Simulation summary

1. orthorhombic diantimony triselenide, free-standing 2D crystal, 1L: TPSS EA 4.4 eV; vs experimental value: Sb2Se3 (Pnma): electron affinity = 4.15 eV
2. orthorhombic ordered GaP0.4As0.6 [Imm2], (1 0 0) facet, 7.9 Å thin film: WC EA 3.9 eV
3. NaBiS2 [R-3m], (11-20) surface, 4.1 Å film: optB88-vdW EA 2.7 eV
4. InGaSe2 [R3m], sheet, 4 layers: r²SCAN+SOC (remark: doubtful) EA 4.2 eV
5. orthorhombic SnTiS4 [Imma], (1 1 0) facet, 10.0 Å thin film: PBE EA 5.3 eV
6. 4H-gallium monoselenide, free-standing 2D crystal, 1L: HSE06@PBE EA 3.5 eV; vs experimental value: GaSe (phase not stated): electron affinity = 3.35 eV
7. trigonal B3N2P [P3m1], (11-20) facet, 8.3 Å thin film: r2SCAN EA 4.3 eV
8. ScSbSTe2, free-standing 2D crystal: PBEsol (remark: doubtful) EA 3.4 eV